Computed values

amorphous SiO2 with 4.1 OH groups/nm², C atom (in C8H25MoN4; bonded to 3 H and N; one of 8 alike) of reacted Mo(NMe2)4 (turned into C8H25MoN4 (with H from the slab, on O)), adsorbate coverage of 0.69 per nm² by r2SCAN+rVV10 (remark: one small patch, and a learned potential made the glass; the surface is metastable, as it has a lower form; other products may be lower) => shortest bond length C-H 1.09 Å, longest bond length C-H 1.10 Å, bond length C-N 1.45 Å, height above the adsorbate-free surface's top heavy atom 2.2 Å
bare α-Al2O3(0001), C atom (bonded to 3 H and C; C-C 1.52 Å; one of 3 alike) of intact adsorbed W(NtBu)2(NMe2)2, coverage 0.73 per nm² by r2SCAN+rVV10 => shortest bond length C-H 1.08 Å, longest bond length C-H 1.09 Å, height above the adsorbate-free surface's top heavy atom 4.4 Å